When V2Se3 in C2/m (+1.6% uniaxial strain along [010], other dimensions held) is calculated with rVV10 (remark: doubtful: the average over energy may be far from the value at the Fermi level itself, and can even change the other way), the density of states within about 0.2 eV of the Fermi energy is 0.489 states/eV per atom. We ran AM05 on Y3PdNiCuGa3 in P-6, #174 and found that its density of states within about 0.2 eV of the Fermi energy is 0.728 states/eV per atom. We ran HSE06 on SrMg2Hg2 in I4/mmm, #139 (+1.6% biaxial strain in the (100) plane) (remark: doubtful: the k-mesh, or the interpolation on it, may be too coarse) and found that its density of states within about 0.2 eV of the Fermi energy is 0.500 states/eV per atom, its strain energy per atom is 3.258 meV atom⁻¹ and its mean in-plane stress σ_∥ (positive = tensile) is 1.106 GPa. When In3N2As in I-4m2 is calculated with WC, the density of states within about 0.2 eV of the Fermi energy is 0.168 states/eV per atom. We ran PBEsol+SOC on BaGd2Se3 in P-3m1 (on the lattice of BaLa2Se3) and found that its density of states within about 0.2 eV of the Fermi energy is 1.756 states/eV per atom, its largest local spin magnetic moment μ_spin is 6.584 μB and its largest absolute orbital contribution to an atom's magnetic moment is 0.371 μB. When NbRuCoAl in F-43m, #216 is calculated with AM05+SOC, the density of states within about 0.2 eV of the Fermi energy is 0.610 states/eV per atom, the largest local spin magnetic moment μ_spin is 0.822 μB and the largest absolute orbital contribution to an atom's magnetic moment is 0.027 μB. We ran PBEsol on H2V2O5 in C2/m (+2.4% biaxial strain in the (001) plane) and found that its density of states within about 0.2 eV of the Fermi energy is 0.348 states/eV per atom, its spin polarization near the Fermi level is 99.34 %, its largest local spin magnetic moment μ_spin is 1.012 μB, its strain energy per atom is 8.839 meV atom⁻¹ and its mean in-plane stress σ_∥ (positive = tensile) is 6.612 GPa. When TiWB2 in Amm2 is calculated with LDA, the density of states within about 0.2 eV of the Fermi energy is 0.215 states/eV per atom.